Q: What does DFT-r2SCAN give for the hafnium aluminum oxide Hf$_2$AlO$_5$ [#63]?
A: The density ρ is 7.912 g cm⁻³, the avg. NN distance r$_{NN}$ is 1.942 Å, the lattice parameter a is 3.820 Å, the lattice constant b is 10.51 Å, the length of lattice vector c is 9.698 Å and the mean Hf-site bond distance (CN = 6) is 2.138 Å.